## the reaction MoCp(CO)(NO)* → MoCp(CO)* + NO* on Mo(321)
harmonic transition-state theory on RPBE//rev-vdW-DF2 results
log10 of the forward rate constant in s⁻¹ (200 °C): 9.4
log10 of the forward rate constant in s⁻¹ (300 °C): 10.1
log10 of the forward rate constant in s⁻¹ (400 °C): 10.5
log10 of the backward rate constant in s⁻¹ (300 °C, per site at unit coverages): 4.6

## amorphous mixed oxide of indium, gallium and zinc in the atomic proportions 10:1:1, In atom (bonded to 5 O; to 6 O without the defect; 2.39 Å from the defect) at an O vacancy (charge +2; the missing O was bonded to 2 In and 1 Zn; nearest metals In at 2.4 Å, Zn at 2.5 Å, In at 2.6 Å, In at 3.3 Å and In at 3.6 Å)
r2SCAN results
remark: such values missed their lab check, which had only other elements; a learned potential made the glass; the structure isn't a minimum in HSE06; includes a lasting rearrangement of the glass
quadrupole coupling C_Q of ¹¹⁵In: 187 MHz
field-gradient asymmetry η: 0.36

## an N dangling bond (backed by two Si) near the interface of nitrided SiO2 on Si(110), 0.3 Å into the amorphous SiO2 from interface 2, total charge 0, reaction: N-H → bare N + H on a nearby anion
r2SCAN + transition-state theory with a kT/h prefactor results
remark: one path at one site in one model; not checked against measurements
log10 of the zero-point-corrected forward rate per second (at 125 °C): -14.9
log10 of the zero-point-corrected forward rate per second (at 400 °C): -3.3

## sapphire (Al2O3), nearest-neighbor C_O–Y_Al pair, charge +1, spin 1/2, about C1 symmetry, nucleus: Al with 5 O at 1.84 to 1.99 Å and 1 C at 1.98 Å, 1.98 Å from the atom with the most spin
HSE06 results
remark: a lower, rearranged state exists; the isotropic part lacks core polarization
isotropic ²⁷Al hyperfine coupling a: -33.7 MHz
axial ²⁷Al hyperfine coupling b (A∥ = a + 2b): 0.66 MHz

## zincblende SiGe (No. 216), nearest-neighbor V_Si–O_i pair, chemically ordered alloy, total spin moment of 1 μ_B in the -1 charge state and 0 μ_B in the -2 charge state
HISS results
remark: the same atoms are lower as another defect; such values missed their lab check
relaxation energy (charge -1, from the geometry of charge -2): 0.17 eV
Huang Rhys factor (charge -1, from the geometry of charge -2): 10
effective phonon energy (charge -1, along the -1/-2 configuration coordinate): 16 meV
relaxation energy (charge -2, from the geometry of charge -1): 0.16 eV
Huang Rhys factor (charge -2, from the geometry of charge -1): 10
effective phonon energy (charge -2, along the -1/-2 configuration coordinate): 16 meV

## Pt-Al compound PtAl2 (No. 225), fluorite type, uniaxial deformation normal to (100), transverse strains held at zero
PBEsol results
remark: past the first instability in r2SCAN
true tensile stress (at 45% tensile strain): 31.4 GPa
true tensile stress (at 48% tensile strain): 31.4 GPa
true tensile stress (at 51% tensile strain): 31.2 GPa
true tensile stress (at 54% tensile strain): 30.8 GPa
true tensile stress (at 57% tensile strain): 30.4 GPa

## amorphous mixed oxide of indium, gallium and zinc in the atomic proportions 4:1:1, metal with a share of the trapped electrons at an O vacancy (charge 0)
LAK on r2SCAN geometries results
remark: such values missed their lab check, which had only other elements; a learned potential made the glass; some sites may ionize in a larger cell; some sites aren't minima in HSE06; some sites include a lasting rearrangement of the glass
size of the quadrupole coupling C_Q of ¹¹⁵In (mean over the 7 sites where it's bonded to 5 O): 187 MHz

## amorphous mixed oxide of indium, gallium and zinc in the atomic proportions 1:4:1, O atom (neighbours Ga at 1.91 Å (which has 3 O), In at 2.10 Å (5 O), In at 2.14 Å (6 O); 2.6 Å from the defect) at an O vacancy with one H 2.2 Å away (charge 0; as H on metal; the missing O was bonded to 3 Ga; the metals nearest to the vacant site are Ga at 1.6 Å, Ga at 1.7 Å, Ga at 2.4 Å, Ga at 3.7 Å and Ga at 3.7 Å)
LAK on r2SCAN geometries results
remark: not checked against measurements; a learned potential made the glass; this form is never the stable one in HSE06
isotropic ¹⁷O hyperfine coupling: -0.1 MHz
principal ¹⁷O hyperfine value (smallest in size): 3.6 MHz
principal ¹⁷O hyperfine value (middle in size): 5.0 MHz
principal ¹⁷O hyperfine value (largest in size): -8.8 MHz

## an O vacancy with added H near the interface of amorphous Al2O3 on β-Ga2O3(-201), 3.1 Å into the amorphous Al2O3 from interface 1
HSE06 results
remark: one site in one model; the passivant doesn't stay bonded at the defect
net spin moment (charge state +2): 1 μB
length of the H atom's shortest bond, to O (charge state +2): 0.982 Å
intrinsic atomic orbital (IAO) charge of the H atom (charge state +2): 0.38 e
largest Hirshfeld spin of one atom, on Al (charge state +2): 0.33 μB

## F/a-HfO2 at 6.7 F atoms nm⁻², Cl atom (in Cl3Si; bonded to Si; one of 3 alike) of reacted SiCl4 (split into Cl3Si (on O) and Cl (on Hf)), surface coverage 0.84 nm⁻²
HSE06 ΔSCF on r2SCAN+rVV10 geometries results
remark: its lab check passed, but had no case like this; one small patch, and a learned potential made the glass; the surface is metastable, as it has a lower form; other products may be lower
core-level Cl 2p3/2 binding energy (from the vacuum level of the adsorbate-free surface, calibrated to one measured line): 205.65 eV

## amorphous In-Ga-O with In:Ga = 1:5, O atom (bonded to 1 In and 2 Ga; 3.45 Å from the defect) at an O vacancy holding one H (charge +1; as H on metal; the missing O was bonded to 1 In and 2 Ga; nearest metals Ga at 1.7 Å, Ga at 1.8 Å, In at 2.6 Å, Ga at 3.3 Å and In at 3.7 Å)
r2SCAN results
remark: not checked against measurements; a learned potential made the glass; without the cell's charged background, about 0.2 eV higher per unit of positive charge; with the core hole its sign may differ
initial-state O 1s binding-energy shift (relative to its element's mean in the defect-free film): -0.39 eV
initial-state O 1s binding-energy shift (relative to the same atom without the defect): -0.04 eV

## wurtzite GaN, nearest-neighbor Mn_Ga–V_Ga pair, charge +1, spin 2, about C1 symmetry, nucleus: Ga with 4 N at 1.93 to 1.97 Å, 6.1 Å from the atom with the most spin
PBEsol on HSE06 geometries results
remark: a state with opposed spins is lower; the ground state is unsure; the isotropic part lacks core polarization
isotropic ⁶⁹Ga hyperfine coupling a: -18.9 MHz
axial ⁶⁹Ga hyperfine coupling b (A∥ = a + 2b): 0.36 MHz

## amorphous mixed oxide of indium, gallium and zinc in the atomic proportions 3:1:2, Ga atom (bonded to 4 O; to 5 O without the defect; 1.84 Å from the defect) at an O vacancy (charge 0; the missing O was bonded to 3 In and 1 Ga; nearest metals In at 1.5 Å, Ga at 1.8 Å, In at 2.3 Å, In at 2.4 Å and Zn at 3.0 Å)
HSE06 on r2SCAN geometries results
remark: such values missed their lab check; a learned potential made the glass; it may ionize in a larger cell; the sign means little, as η is near 1
quadrupole coupling C_Q of ⁷¹Ga: -13.6 MHz

## amorphous mixed oxide of indium, gallium and zinc in the atomic proportions 2:3:1, O atom (bonded to 1 In, 3 Ga and 1 Zn at 1.95 to 2.34 Å), melt-quench model no. 3, without defects
r2SCAN results
remark: such values missed their lab check; a learned potential made the glass
quadrupole coupling C_Q of ¹⁷O: 2.29 MHz
field-gradient asymmetry η: 0.88

## 4H-SiC, nearest-neighbor O_C–Sc_Si pair, at the h site of C and the k site of Si, spin moment 1 μB in charge state 0 and 0 μB in charge state -1
HISS + one-dimensional multiphonon theory with HSE06 coupling results
remark: such values missed their lab check badly, and real capture can be far faster
direct multiphonon capture cross-section at 300 K (electron capture at charge 0): 8.9e-15 cm²

## gas-phase oxidative addition Rh(EtCp)(CO) + CH3OH → RhH(CH3O)(EtCp)(CO)
ωB97X-D3(BJ) results
O-H distance (broken bond, in the product): 2.48 Å
O-H Mayer bond order (broken bond, in the product): 0.00
Rh-O distance (new bond in the product): 2.00 Å
Rh-O Mayer bond order (new bond in the product): 0.69
Rh-H distance (new bond in the product): 1.54 Å
Rh-H Mayer bond order (new bond in the product): 0.86

## amorphous mixed oxide of indium, gallium and zinc in the atomic proportions 2:1:2, In atom (with a share of the trapped electrons; neighbours O at 2.11, 2.13, 2.14 and 2.39 Å; nearest metal Ga at 3.00 Å; 1.9 Å from the defect) at an O vacancy (charge 0; the missing O was bonded to 2 In and 2 Ga; nearest metals In at 1.9 Å, Ga at 2.1 Å, Ga at 2.2 Å, In at 2.4 Å and Zn at 2.9 Å)
LAK ΔSCF on r2SCAN geometries results
remark: not checked against measurements; a learned potential made the glass; it may ionize in a larger cell
core-level In 3d binding-energy shift (relative to its element's mean in the defect-free film): -0.95 eV

## Zn and Zr co-doped wurtzite GaN (16.7% and 16.7% of cation sites, respectively), (0001) film, +2% biaxial strain, one Ga32Zn8Zr8N48 SQS, lowest-barrier unconstrained switching path found, 48 f.u.
r2SCAN+rVV10 results
remark: not checked against measurements
switching barrier: 82.1 meV per formula unit

## paraguanajuatite (Bi2Se3), Au_Bi defect
HSE06 results
remark: a charge may not be stable; a further charge may be stable; this method missed its lab check
highest stable charge: 2 e
lowest stable charge: -2 e

## reaction MoO2Br2* → MoOBr2* + O* on Si-terminated tetragonal MoSi2(112) precovered with 6.5 CH3 per nm², periodic surface cell of 1.24 square nanometres
harmonic transition-state theory on optB88-vdW//rev-vdW-DF2 results
remark: the same calculation in rev-vdW-DF2 missed its lab check on clean surfaces' barriers; the layer has a lower arrangement that the search missed; the saddle has no imaginary mode on a rigid slab; the surface itself rearranges; the layer rearranges into a higher form than its reference, and a lower one may exist; may include a further rebuilding of the surface; may be too fast, as any rise to the separated fragments isn't counted
log10 of the reaction probability per collision from the gas (300 °C, if the layer doesn't block it): 0.0

## the aqueous cleavage of the Ta-O bond of TaO(OH)2-OTaO(OH)2 (a cluster model of Ta2O5) by F⁻, 3 further explicit waters, etchant at 1 mol/L, an alternative to the lowest path found, a path on which the metal first binds the new group
ωB97M-V/SMD//B3LYP-D4 results
remark: this method missed its lab check; the metal has fewer neighbors than in many solids, so may react far more easily than its film; the metal may hold too few waters; ωB97M-V's barriers on metals are below measured ones; forms with a further bridge, which can be much lower, were left out
Gibbs energy barrier at 25 °C (largest rise from the reactants or any minimum reached first): 73.6 kJ/mol

## InGaZnO4 (R3m) with Ge on 4% of the Ga sites (4.9×10²⁰ cm⁻³), crystal with Ga and Zn in separate layers, periodic array of neutral dopants, at the undoped r2SCAN lattice, site symmetry 3m
r2SCAN results
remark: not checked against measurements
mean nearest-neighbor distance of Ge: 1.857 Å
shortest nearest-neighbor distance of Ge: 1.833 Å
longest nearest-neighbor distance of Ge: 1.905 Å
displacement of Ge from the lattice site: 0.01 Å
mean nearest-neighbor distance of the replaced atom in the undoped host: 1.932 Å

## [TaO(H2SiO4)(OH)3(H2O)]²⁻ dianion in the aqueous phase, distorted octahedral, singlet, ligand bound by 1 O, protonated at O ×2; ligand, in any protonation state: silicate
ωB97M-V/SMD//B3LYP-D4 with no outer waters results
HOMO energy: -9.551 eV
LUMO energy (may be a diffuse state): 0.785 eV
continuum solvation energy: -864.3 kJ/mol
dipole moment (about the center of mass): 8.10 D

## interstitial O near the Si(001)/HfO2 interface, interface 2, HfO2 against the lower (001) face of Si, 0.6 Å into the Si, bonded to 2 Si when charged +2, to 2 Si when charged 0
HSE06 results
remark: one site in one model
net spin moment (charge state 0): 0.00 μB
length of the O atom's shortest bond, to Si (charge state 0): 1.617 Å
intrinsic atomic orbital (IAO) charge of the O atom (charge state 0): -0.90 e

## Ru(acac)3 on Ru(10-15) precovered with 10.6 × 10¹⁴ B atoms/cm², 1.69 nm² cell, acac: acetylacetonate
RPBE//rev-vdW-DF2 results
remark: the same calculation in rev-vdW-DF2 missed its lab check on clean surfaces; the surface itself rearranges; the program warned about an electronic state; the search may have missed a lower arrangement of the layer; the clean surface was searched harder than the layer; it binds differently on the clean surface
change in adsorption energy from the clean surface (positive if weaker): 1.34 eV

## sinoite (Si2N2O), nearest-neighbor F_O–O_N pair, charge +1, spin 1/2, about C1 symmetry, nucleus: Si with 2 N at 1.71 Å and 1 O at 1.86 Å, with the most spin
HSE06 results
remark: this charge is never the stable one; the isotropic part lacks core polarization
isotropic ²⁹Si hyperfine coupling a: -1382 MHz
axial ²⁹Si hyperfine coupling b (A∥ = a + 2b): -58.2 MHz

## cubic Y2O3, nearest-neighbor F_O–F_O pair, in the q = 0 charge state
r2SCAN results
remark: such values missed their lab check, which had only other elements
initial-state Y 3d binding-energy shift from the perfect crystal (one atom 3.9 Å from the defect's centre): 0.23 eV
initial-state Y 3d binding-energy shift from the perfect crystal (one atom 4.2 Å from the defect's centre): -0.20 eV

## Al(CH3)2/RuAl(100) (Al-terminated) with 2.5 EtCp/nm² preadsorbed, periodic surface cell of 1.61 square nanometres
rev-vdW-DF2 results
remark: the layer rearranges into a higher form than its reference, and a lower one may exist; an adsorbed state may be short-lived; the search may have missed a lower arrangement of the layer
shortest bond from adsorbate Al to surface Al: 2.50 Å
shortest bond from adsorbate Al to surface Ru: 2.75 Å
shortest bond from adsorbate C to surface Al: 2.52 Å
longest Al-C bond length within the adsorbate: 2.05 Å
longest C-H bond length within the adsorbate: 1.11 Å

## α-cristobalite SiO2(101) with 4.9 single silanols per nm², C atom (bonded to 3 H and C; one of 6 alike) of intact adsorbed Ga(iPr)3, coverage 0.61 per nm²
r2SCAN ΔSCF on r2SCAN+rVV10 geometries results
remark: not checked against measurements
core-level C 1s binding-energy shift (relative to C bonded to 3 H and C in gaseous Ga(iPr)3, a mean over 6 such atoms): -0.85 eV
initial-state part of the C 1s shift (relative to C bonded to 3 H and C in gaseous Ga(iPr)3, a mean over 6 such atoms): -0.13 eV
final-state (screening) part of the C 1s shift (relative to C bonded to 3 H and C in gaseous Ga(iPr)3, a mean over 6 such atoms): -0.72 eV

## CH3NH2* on Al-terminated Ni2Al3(10-11)
detailed balance with unit sticking on rev-vdW-DF2 results
remark: this method missed its lab check on binding energies
log10 of the desorption rate constant in s⁻¹ (200 °C): 3.5
log10 of the desorption rate constant in s⁻¹ (300 °C): 5.7
log10 of the desorption rate constant in s⁻¹ (400 °C): 7.2

## the aqueous cleavage of the Si-N bond of SiF3-NHSi(OH)3 (a cluster model of silicon nitride) by water, 3 further explicit waters, in pure water, associative path
LC-ωPBE-D3(BJ)/SMD//B3LYP-D4 results
remark: this method missed its lab check; the change with temperature is unreliable; ωB97M-V's Si-N barriers are far below those from measured etch rates
log10 of the Eyring rate per bond in s⁻¹ (80 °C, in pure water): 8.6
log10 of the Eyring rate per bond in s⁻¹ (160 °C, in pure water): 7.9

## amorphous Ga-Zn oxide (Ga:Zn = 1:2), O atom (bonded to 1 Ga and 2 Zn; 3.88 Å from the defect) at an O vacancy holding one H (charge +1; as H on metal; the missing O was bonded to 1 Ga and 3 Zn; nearest metals Ga at 1.8 Å, Zn at 2.3 Å, Zn at 2.4 Å, Zn at 2.5 Å and Zn at 3.6 Å)
HSE06 on r2SCAN geometries results
remark: such values missed their lab check; a learned potential made the glass
quadrupole coupling C_Q of ¹⁷O: 5.52 MHz